First-principles data

LiAlI₄ (lithium aluminum iodide) (I4̄, no. 82) ((100) in-plane biaxial strain of -1.5%, no out-of-plane cell relaxation) was studied in r2SCAN+D3(BJ)-ATM, where its calculated E_g^dir equals 4.178 eV.
Rh3Al (P4/mbm) was studied in HSE06, where its N(E) within ~0.4 eV of E_F equals 0.531 states/eV per atom.